4H-carborundum, Pd at the Si position (Pd_{Si}), at the h site of Si, total magnetic moment 3 μ_B for q = -1 and 2 μ_B for q = -2
functional: HISS
remark: from an extrapolated curve; such barriers missed their lab check, and real ones can be far lower
classical electron capture barrier at charge -1 from the configuration coordinate diagram: 0.25 eV

isolated Au adatom on free-standing single-layer antimonene (β phase)
functional: r²SCAN+rVV10
remark: depends on the cell's size; not checked against measurements
defect formation energy in the neutral charge state, with the Au chemical potential set by fcc Au: 1.61 eV

thermal ALD of Ni2Si on Ni-terminated δ-Ni2Si(100) (axes b < a < c) from Ni(EtCp)2, then SiH3N(CH3)2, doses: 10 Pa for 2 s then 100 Pa for 10 s, with 5 s purges
functional: a mean-field microkinetic model on r²SCAN+rVV10//rev-vdW-DF2 (worse than guessing on published processes)
remark: this model missed its lab check; growth from the precursor alone may be false; the model has no sink for the precursor's carbon, so any that stays limits growth; saturation is unsure, as dense layers rebuild the surface; no growth of Ni2Si, with solid C favoured; that may be false, as this functional puts deposition too far uphill
net per-cycle Ni growth at 100 °C: 0.00 atoms/nm²
net per-cycle Si growth at 100 °C: 0.00 atoms/nm²
net per-cycle Ni growth at 400 °C: 0.00 atoms/nm²
net per-cycle Si growth at 400 °C: 0.00 atoms/nm²

amorphous ternary oxide containing indium and gallium in a mole ratio of 1 to 5, Ga atom (neighbours O at 1.89, 1.91, 1.93, 1.93 and 2.01 Å; nearest metal Ga at 2.87 Å; 3.29 Å from the defect) at an O vacancy holding one H (charge 0; as H on metal; the missing O was bonded to 3 Ga; nearest metals Ga at 1.8 Å, Ga at 1.9 Å, Ga at 2.2 Å, Ga at 3.3 Å and In at 3.9 Å)
functional: LAK on r²SCAN geometries
remark: a learned potential made the glass; the structure isn't a minimum in HSE06; this form is never the stable one in HSE06
l = 0 component of the spin population in the atom's PAW augmentation sphere: 0.007 electrons
on-site p spin magnetisation within the PAW radius: 0.006 electrons
local d spin magnetization in the PAW sphere: 0.001 electrons

tantalum heminitride (P-31m), interstitial Co atom (Co_{i})
functional: optB86b-vdW on r²SCAN geometries
remark: not checked against measurements
solution energy of Co relative to bulk Co: 3.33 eV

initially clean Ru(0001) surface with Cl at a coverage of 7.9 × 10¹⁴ cm⁻², recoil ejection of Cl from the surface, outermost surface Cl, 3-fold coordinated to Ru, kicked straight out along the normal, lateral cell area 0.76 nm², 0 K
functional: r²SCAN molecular dynamics
remark: this method missed its lab check on differences between elements' cohesive energies; from the kinematics of one elastic head-on hit from behind, so not a sputtering threshold
binary-collision lower limit on the He ion energy needed for the threshold recoil: 9.15 eV
binary-collision lower limit on the Ne ion energy needed for the threshold recoil: 3.61 eV
binary-collision lower limit on the Ar ion energy needed for the threshold recoil: 3.35 eV
binary-collision lower limit on the Kr ion energy needed for the threshold recoil: 3.99 eV
binary-collision lower limit on the Xe ion energy needed for the threshold recoil: 4.98 eV
electron energy at which the maximum energy transfer T_max equals the threshold recoil energy: 51.3 keV

aluminum(III) oxide, O primary knock-on atom (PKA), α-Al2O3 structure type, 4 coordinating Al atoms, supercell of 190 atoms at 0 K, launched along [0.96 -1 0.04 0.74] with 46.9 eV of kinetic energy, 29° from the vector to a coordinating atom, O atom 2.6 Å ahead lying 0.8 Å off the recoil line, individual trajectory
functional: DFT (r2SCAN)
remark: not checked against measurements
maximum potential energy along the trajectory relative to the perfect crystal: 34.05 eV

loss of one H atom from adsorbed CH2C to the Al/Ir-terminated IrAl(110) surface, leaving CHC* and H*
functional: RPBE//rev-vdW-DF2
forward barrier Ea,fwd, referenced to the adsorbed reactant: 1.13 eV

the first transition state in the aqueous cleavage of the Si-N bond of Si(NH2)3-N(SiH3)2 (a cluster model of silicon nitride) by water, 3 further explicit waters, in pure water, associative path; at this point: Si-O forms
functional: ωB97M-V/SMD//B3LYP-D4
Si–N(leaving group) Wiberg bond index: 0.72
IAO atomic charge at the Si centre: 1.73 e
IAO charge on the leaving N: -1.32 e
WBI(Si–O, forming): 0.13

gas-phase dissociative electron attachment e⁻ + Ga(EtCp)Me → Ga(EtCp) + CH3⁻
functional: r²SCAN-D4//ωB97X-D3(BJ)
remark: not checked against measurements
thermochemical reaction threshold ΔE(0 K): 0.43 eV

freestanding TiO2 thin film with (001) surfaces and 2 cation layers derived from the orthorhombic α-PbO2-type structure (Pbcn), Miller indices referred to a 4.5 × 5.5 × 4.9 Å cell, clean surface
functional: HSE06 on r²SCAN+rVV10 geometries
remark: not checked against measurements; the film left that phase as it relaxed, and what it became depends on the search
surface excess energy per unit area relative to the parent crystal, averaged over both sides: 0.982 J/m2
magnitude of the vacuum potential step across the slab: 0.00 eV

beryllium monoxide (P6_3mc), I2 stacking fault on (0001), normal strain of +3% across the plane (positive = tensile), σ⊥ held at the resulting value and its work included
functional: LDA on r²SCAN geometries
remark: not checked against measurements
fault energy per unit area: 55.6 mJ/m²

amorphous InGaZnO4 (cooled at 270 K/ps), O atom (bonded to 1 Ga and 3 Zn; 3.07 Å from the defect) at an O vacancy (charge +2; the missing O was bonded to 1 In, 1 Ga and 2 Zn; nearest metals In at 2.2 Å, Ga at 2.4 Å, Zn at 2.4 Å, Zn at 2.5 Å and In at 3.6 Å)
functional: LAK on r²SCAN geometries
remark: such values missed their lab check; a learned potential made the glass; the sign means little, as η is near 1
C_Q (e²qQ/h) of ¹⁷O: -2.85 MHz

Cl substituting for Si at the B20 CoSi(001)/Ti-terminated TiN(111) coincidence interface, 1.15 nm² of interface per solute atom, surface cell ratio 6:15, relative rotation 0°, residual TiN strain 1.5% / -2.4%
functional: DFT (r2SCAN)
remark: not checked against measurements; an idealized interface, with no sites tried inside the TiN; may not be fully relaxed; the host has moments that may be an artifact; the interface was relaxed in a higher electronic state
E_seg at the most stable segregation site, relative to a substitutional site in bulk CoSi (negative if bound): -2.75 eV

bare (110) face of tungsten, reaction Mo(MeCp)(CO)2(NO) → O* + C8H7MoNO2* (Mo(MeCp)(CO)2(NO) = dicarbonyl(methylcyclopentadienyl)(nitrosyl)molybdenum) at a full inhibitor layer of aniline (bound by aniline → C6H6N* + ½ H2; 2.0 per nm²), surface cell area 1.48 nm², p = 10 Pa
functional: transition-state theory on optB88-vdW//r²SCAN+rVV10
remark: not checked against measurements; an upper limit; with estimated vibrations
log10 of the site-normalised net rate (s⁻¹) at 150 °C, parallel reactions not considered: 4.2
log10 of the site-normalised net rate (s⁻¹) at 250 °C, parallel reactions not considered: 4.2
log10 of the site-normalised net rate (s⁻¹) at 350 °C, parallel reactions not considered: 4.1

zinc monoxide, O self-interstitial (O_{i}), charge +1, spin 1/2, about C1 symmetry, nucleus: O with 4 Zn at 1.93 to 1.98 Å, 2.86 Å from the atom with the most spin
functional: PBEsol on HSE06 geometries
¹⁷O isotropic hyperfine coupling constant: -5.28 MHz
b(¹⁷O) in A∥ = a + 2b: -5.07 MHz
¹⁷O quadrupole coupling constant: -0.82 MHz
net unpaired spin inside the atomic Voronoi polyhedron: 0.030 electrons

In-Ga-Zn oxide (amorphous, 5:1:3 metal atomic ratio), O atom (bonded to 2 In and 1 Ga; 3.61 Å from the defect) at an O vacancy holding one H (charge -1; as H on metal; the missing O was bonded to 1 Ga and 2 Zn; nearest metals Zn at 2.0 Å, Zn at 2.0 Å, Ga at 2.1 Å, In at 2.6 Å and Ga at 3.3 Å)
functional: HSE06 on r²SCAN geometries
remark: such values missed their lab check; a learned potential made the glass; metals trap two of the electrons, and in HSE06 such forms are almost never as stable as charge +1
C_Q (e²qQ/h) of ¹⁷O: 4.25 MHz

HF adsorbed at 4.5 nm⁻² on fluorinated bixbyite In2O3(111) bearing 3.4 bridge-bonded F per nm², removal of one surface atom as H2O(g), 1.78 nm² supercell
functional: r²SCAN+rVV10
remark: not checked against measurements; a rebuilt layer, which a real surface needn't reach; an upper bound
lowest removal energy found among the sites, with any ligands supplied by the surface: 1.27 eV

N(CH3)2 transfer from adsorbed Al(N(CH3)2)F to the Al/Co-terminated CoAl(110) surface leaving adsorbed AlF
functional: r²SCAN+rVV10//rev-vdW-DF2
remark: the same calculation in rev-vdW-DF2 missed its lab check; the slab's lower magnetic state isn't used
forward barrier Ea,fwd, referenced to the adsorbed reactant: 0.36 eV

the aqueous cleavage of the Si-H bond of Si(GeH3)2(OH)-H (a cluster model of SiGe) by water, 3 further explicit waters, in pure water, an alternative to the lowest path found, direct path with no adduct
functional: PBE0-D3(BJ)/SMD//B3LYP-D4
remark: this method missed its lab check
Δ‡G at 25 °C (greatest increase from the reactants or any preceding local minimum): 99.5 kJ mol⁻¹

Si nitride Si-N scission by HF (Si(NH2)3-NHSi(NH2)3 cluster, aqueous phase), associative attack at 1 molar etchant, with 3 more water molecules included explicitly
functional: ωB97M-V/SMD//B3LYP-D4
remark: this method missed its lab check
ΔG(TS4) vs. separated reactants (Si–N cleavage, 25 °C): -20.4 kJ mol⁻¹
ΔG(separated reactants → product complex) at 25 °C: -78.5 kJ mol⁻¹

F-terminated Si0.5Ge0.5(100)-(2×1) surface with one F per dimer atom, etch step F(g) → F (on the site's own Ge), with the surface's Ge-F parted (the first reaction of F• near the Ge-Si back bond of (*Si)GeF3; once the site has reacted with 2 F2), starting geometry around one Ge atom: Ge-F bonds of 1.70, 1.74 and 1.75 Å, Ge-Si bond of 2.38 Å, in a cell of 1.22 nm²
functional: r²SCAN+rVV10
remark: its electronic state is in doubt; one random arrangement of the alloy
bond length of the newly formed Ge–F bond in the product state: 1.70 Å

ZnTe (F-43m), Zr on Zn's site
functional: hybrid DFT (HSE06)
shortest Zr–Zn separation, defect charge -1: 2.82 Å
displacement of Zr from the lattice site in charge state -1: 2.57 Å

gas-phase reaction Cu(hfac)(PMe3) → Cu(hfac) + PMe3, hfac: hexafluoroacetylacetonato
functional: a collision-limit estimate on CCSD(T)//PBE0-D3(BJ)
remark: not checked against measurements
upper bound on log10(k∞/s⁻¹) at 200 °C: -3.7
upper bound on log10(k∞/s⁻¹) at 300 °C: 0.1
upper bound on log10(k∞/s⁻¹) at 400 °C: 2.8

Si-terminated bare CoSi2(111) surface (outermost trilayer Si-Co-Si), surface Co atom (bonded to 6 Si, and to O and Mo of the adsorbate; 0.5 Å below the adsorbate-free surface's top heavy atom; one of 2 alike) beside intact adsorbed MoO2Cl2, adsorbed at an areal density of 0.91/nm²
functional: r²SCAN ΔSCF on r²SCAN+rVV10 geometries
remark: its lab check passed, but had no case like this; partly dissociated, with a bond stretched by over 18%
Co 2p3/2 relative binding energy (substrate line set to zero): -0.06 eV
Co 2p3/2 CLS in the initial-state approximation, relative to the substrate peak: 0.17 eV
final-state term of ΔEB(Co 2p3/2) relative to the substrate peak: -0.23 eV

a 3-layer stack of BN in Ab Bc Ab stacking, sites lettered from the bottom, anions in capitals
functional: rev-vdW-DF2 with spin-orbit coupling
remark: not checked against measurements
VB edge position at K relative to E_vac on the upper side: -6.030 eV
layer-projected weight of the valence band maximum (VBM) on layer 1 from the bottom: 50 %
layer-projected weight of the valence band maximum (VBM) on layer 2 from the bottom: 0.00 %
layer-projected weight of the valence band maximum (VBM) on layer 3 from the bottom: 50 %
conduction band edge at M with respect to the vacuum level above the slab: -1.685 eV
layer-resolved CBM weight (layer 1, numbered bottom to top): 17 %

an isolated pair of neutral As and Hf atoms, lowest electronic state found, relative to the separate atoms
functional: scalar-relativistic ωB97M-V
remark: not checked against measurements; lacks spin-orbit coupling, which matters here
interatomic potential at 1.6 Å: 11.49 eV
interatomic potential at 1.8 Å: 2.357 eV
interatomic potential at 2 Å: -1.596 eV
interatomic potential at 2.2 Å: -2.850 eV

cubic diamond (carbon), interstitial Mn atom (Mn_{i}), net charge +1 e
functional: hybrid DFT (HSE06)
remark: from a small supercell, whose images affect the defect strongly
Mn–C distance (8th to 10th nearest C atoms): 1.95 Å
radial spring constant between manganese and the 8th to 10th closest carbon atoms: 15.9 eV/Å²

scandium-doped AlN, hexagonal BN-like polymorph with planarity enforced, 16.7% cation-site doping, in-plane lattice fixed to that of wurtzite (0001) at +1% biaxial strain, one Al40Sc8N48 special quasirandom structure
functional: r²SCAN+rVV10
remark: not checked against measurements
total energy relative to the wurtzite-structure film: 259.3 meV per formula unit

the gas-phase reaction [FeBr2]2 → 2 FeBr2
functional: PBE0-D3(BJ)
remark: a ground state's spin is unsure
dissociation enthalpy ΔH at 298 K: 142.6 kJ mol⁻¹
reaction entropy at 298 K and 1 bar: 168 J/(mol K)

Si–O bond cleavage in Si(OSiH3)(OH)2-OSiH3 (SiO2 cluster model) by HF2⁻ and NH4⁺ in aqueous solution, reactants plus 3 explicit H2O, preformed etchant complex conc. 1 M, associative mechanism
functional: r²SCAN-D4/SMD//B3LYP-D4
remark: this method missed its lab check
Δ‡G at 25 °C (greatest increase from the reactants or any preceding local minimum): 49.0 kJ mol⁻¹
log10 of the pseudo-first-order Eyring rate constant per bond in s⁻¹ at 25 °C and 1 mol/L preassociated etchant: 4.2

amorphous ternary oxide containing indium and zinc in a mole ratio of 2 to 1, O atom (bonded to 4 In at 2.12 to 2.22 Å), undefected host, quenched structure no. 1
functional: LAK on r²SCAN geometries
remark: such values missed their lab check; a learned potential made the glass
C_Q (e²qQ/h) of ¹⁷O: -2.41 MHz